{"formula": "TiSn2Se6", "sg": "R-3", "case": "under biaxial strain of -0.5% in the (0001) plane", "xc": "vdW-DF2", "density of states within about 0.2 eV of the Fermi energy [states/eV per atom]": 0.642, "strain energy Es [meV/atom]": 0.232, "mean in-plane stress (negative in compression) [GPa]": -0.350}
{"formula": "MnNiAsBr", "sg": "P3m1", "case": "under 16 GPa pressure", "xc": "revPBE", "density of states within about 0.2 eV of the Fermi energy [states/eV per atom]": 0.576, "avg. Fermi velocity vF [10⁵ m/s]": 2.513, "spin polarization P close to the Fermi level [%]": -7.97, "maximum spin magnetic moment on a single atom [μ_B]": 2.672}
{"formula": "CSi5", "sg": "I-4m2", "case": "+0.75% shear deformation between [100] and [001]", "xc": "GGA-PBE", "density of states within about 0.2 eV of the Fermi energy [states/eV per atom]": 0.057}
{"formula": "Hf3Co3GeSi2", "sg": "P-6", "xc": "GGA-PBEsol", "density of states within about 0.2 eV of the Fermi energy [states/eV per atom]": 0.667, "spin polarization P close to the Fermi level [%]": 0.33, "maximum spin magnetic moment on a single atom [μ_B]": 0.058}
{"formula": "RuCo2Si6", "sg": "P-3m1", "case": "under biaxial strain of +1% in the (11-20) plane", "xc": "optB88-vdW", "density of states within about 0.2 eV of the Fermi energy [states/eV per atom]": 0.359}
{"formula": "cubic TaN", "xc": "r²SCAN", "remark": "doubtful", "density of states within about 0.2 eV of the Fermi energy [states/eV per atom]": 0.363}
{"formula": "ordered Hf0.5Zr0.25Ti0.25N", "sg": "Cm", "case": "under biaxial strain of +1.5% in the (010) plane", "xc": "GGA-PBEsol", "density of states within about 0.2 eV of the Fermi energy [states/eV per atom]": 0.362, "strain energy Es [meV/atom]": 8.108, "mean in-plane stress (negative in compression) [GPa]": 7.810}
{"formula": "GaSb", "sg": "R-3m", "xc": "DFT-LDA", "density of states within about 0.2 eV of the Fermi energy [states/eV per atom]": 0.515, "avg. Fermi velocity vF [10⁵ m/s]": 12.60}
{"formula": "ordered Zr0.5Ti0.5Si2", "sg": "Amm2", "case": "under biaxial strain of -3.6% in the (100) plane", "xc": "PW91", "density of states within about 0.2 eV of the Fermi energy [states/eV per atom]": 0.233}
{"formula": "InScO3", "sg": "R3m", "xc": "SCAN", "remark": "doubtful", "density of states within about 0.2 eV of the Fermi energy [states/eV per atom]": 0.054}
{"formula": "Ni2MnGa", "sg": "Fm-3m", "measured": "ordered moment 3.84 μB (L2_1 austenite, for Mn, neutron diffraction)", "xc": "LDA (VWN)", "density of states within about 0.2 eV of the Fermi energy [states/eV per atom]": 0.707, "avg. Fermi velocity vF [10⁵ m/s]": 4.147, "spin polarization P close to the Fermi level [%]": -31.88, "maximum spin magnetic moment on a single atom [μ_B]": 3.268}
{"formula": "TaCuAl2", "sg": "I4/mmm", "case": "+1.12% shear deformation between [100] and [001]", "xc": "optB86b-vdW", "density of states within about 0.2 eV of the Fermi energy [states/eV per atom]": 1.092, "avg. Fermi velocity vF [10⁵ m/s]": 2.735, "strain energy Es [meV/atom]": 0.419, "stress in shear [GPa]": 0.794}
{"formula": "ordered Nb0.25Ta0.75", "sg": "P4/mmm", "case": "keeping the NbMo3 lattice", "xc": "GGA-PBEsol", "density of states within about 0.2 eV of the Fermi energy [states/eV per atom]": 1.177, "avg. Fermi velocity vF [10⁵ m/s]": 5.921}
{"formula": "ordered Hf0.6Zr0.4C", "sg": "R-3m", "case": "+2% [0001] uniaxial strain, lateral dimensions fixed", "xc": "GGA-PBE", "density of states within about 0.2 eV of the Fermi energy [states/eV per atom]": 0.143, "strain energy Es [meV/atom]": 7.295, "stress along the uniaxial loading direction (positive for tension) [GPa]": 9.196}
{"formula": "CoCu", "sg": "P-6m2", "xc": "DFT-LDA", "density of states within about 0.2 eV of the Fermi energy [states/eV per atom]": 1.184, "avg. Fermi velocity vF [10⁵ m/s]": 2.824, "spin polarization P close to the Fermi level [%]": -67.61, "maximum spin magnetic moment on a single atom [μ_B]": 1.473}
{"formula": "ordered Ta0.25Nb0.75N", "sg": "P-6m2", "xc": "DFT-LDA", "density of states within about 0.2 eV of the Fermi energy [states/eV per atom]": 0.194}
{"formula": "VNiP", "sg": "F-43m", "xc": "DFT-LDA", "density of states within about 0.2 eV of the Fermi energy [states/eV per atom]": 0.893, "avg. Fermi velocity vF [10⁵ m/s]": 1.780, "spin polarization P close to the Fermi level [%]": 57.55, "maximum spin magnetic moment on a single atom [μ_B]": 1.429}
{"formula": "In2GaAs2Sb", "sg": "P3m1", "case": "+3.6% shear deformation between [1-100] and [0001]", "xc": "GGA-PBEsol", "density of states within about 0.2 eV of the Fermi energy [states/eV per atom]": 0.062, "strain energy Es [meV/atom]": 2.565, "stress in shear [GPa]": 0.799}
{"formula": "AlAg", "sg": "Cmmm", "xc": "GGA-PBE", "density of states within about 0.2 eV of the Fermi energy [states/eV per atom]": 0.277, "avg. Fermi velocity vF [10⁵ m/s]": 10.66}
{"formula": "MnHgSe2", "sg": "R3m", "xc": "r²SCAN", "remark": "not the ground state; doubtful", "density of states within about 0.2 eV of the Fermi energy [states/eV per atom]": 0.009}
{"formula": "Ti2CuZnSi4", "sg": "P-4m2", "case": "under biaxial strain of +2.4% in the (110) plane", "xc": "GGA-PBEsol", "density of states within about 0.2 eV of the Fermi energy [states/eV per atom]": 0.201, "strain energy Es [meV/atom]": 14.44, "mean in-plane stress (negative in compression) [GPa]": 6.868}
{"formula": "Hf2AgCd", "sg": "P4mm", "case": "under biaxial strain of +3% in the (001) plane", "xc": "PW91", "remark": "doubtful", "density of states within about 0.2 eV of the Fermi energy [states/eV per atom]": 0.302}
{"formula": "κ-AlCo3C", "sg": "Pm-3m", "xc": "GGA-PBEsol", "remark": "doubtful", "density of states within about 0.2 eV of the Fermi energy [states/eV per atom]": 0.491}
{"formula": "FeGa2Te4", "sg": "P-42m", "xc": "GGA-PBE", "remark": "not the ground state", "density of states within about 0.2 eV of the Fermi energy [states/eV per atom]": 0.386, "spin polarization P close to the Fermi level [%]": -49.93, "maximum spin magnetic moment on a single atom [μ_B]": 3.031}